Simulation summary

- Ni8Sb in I4/mmm, (100) surface, 11.3 Å film: vdW-DF-C09 magnetization M 0.30 μ_B/atom
- HCoOCl in P63mc, (11-20) surface, 6.6 Å film: HISS magnetization M 0.75 μ_B/atom
- Mn3Fe3Co in R3m: optPBE-vdW (remark: not the ground state) magnetization M 0.31 μ_B/atom
- RbCrI3(100) surface in C2/m, No. 12, 20.4 Å thick film: HSE06 magnetization M 0.80 μ_B/atom
- UPtSn(10-10) surface in P-62m, No. 189, 19.0 Å thick film: PBEsol magnetization M 0.88 μ_B/atom
- SrNi2ZnF8 in Cmmm, No. 65: WC magnetization M 0.33 μ_B/atom
- Fe2Ir(001) surface in Cmcm, No. 63, 4.0 Å thick film: LDA (remark: not the ground state) magnetization M 1.64 μ_B/atom
- BaAg2VS4 in I222, No. 23: EV93 magnetization M 0.13 μ_B/atom
- potassium tetrafluoromanganate(III) in P2_1/c, No. 14, (010) face, 11.5 Å thick film: r2SCAN+rVV10 magnetization M 0.67 μ_B/atom
- NbRu2Fe(110) surface in P4/mmm, No. 123, 11.0 Å thick film: mBEEF magnetization M 1.05 μ_B/atom
- Ta2VO6(11-20) surface in P-31m, No. 162, 7.7 Å thick film: PBEsol magnetization M 0.26 μ_B/atom
- Ru4FeIr4(100) surface in I4/mmm, No. 139, 8.0 Å thick film: HSE06 magnetization M 0.59 μ_B/atom
- MnFe2PdNi2(110) surface in P4/mmm, No. 123, 3.7 Å thick film: BEEF-vdW magnetization M 2.00 μ_B/atom
- Ag7Mn in P-1, No. 2: PBEsol magnetization M 0.50 μ_B/atom
- TiCo3 in P6_3/mmc, No. 194: PBEsol magnetization M 0.69 μ_B/atom
- Sr2CuGe2O7(100) surface in P-42_1m, No. 113, 4.1 Å thick film: HSE06 magnetization M 0.08 μ_B/atom